Calculated properties

Within r2SCAN+rVV10 with HSE06 band edges, a silver atom occupying a cadmium lattice site (AgCd) in hexagonal CdS (remark: further charges may be stable) is found to have a unpaired electrons (charge 0) of 1 and a unpaired electrons (charge -1) of 0.00.